DFT results

| compound | space group | system | functional | remark | result |
|---|---|---|---|---|---|
| F_Se–V_Se complex with both defects in the same Se plane of free-standing monolayer 2H-WSe2 | - | - | hybrid DFT (HSE06) | the same atoms are lower as another defect; such sites, shapes and spins missed their lab check | nearest-neighbor distance of the F atom (to W) in the -1 charge state 2.09 Å; net Bader charge of F in the -1 charge state -0.76 e; overall spin moment when the charge is -2 1 Bohr magnetons; nearest-neighbor distance of the F atom (to W) in the -2 charge state 2.08 Å; net Bader charge of F in the -2 charge state -0.77 e |
| tungstenite (tungsten(IV) sulfide) | P6_3/mmc | substitutional F on the S site | DD-RSH-CAM | - | closest fluorine–tungsten distance, charge state +1 2.20 Å; F dopant offset from the lattice site at q = +1 0.33 Å; closest fluorine–tungsten distance, charge state 0 2.13 Å; F dopant offset from the lattice site at q = 0 0.40 Å; closest fluorine–tungsten distance, charge state -1 2.14 Å; F dopant offset from the lattice site at q = -1 0.55 Å |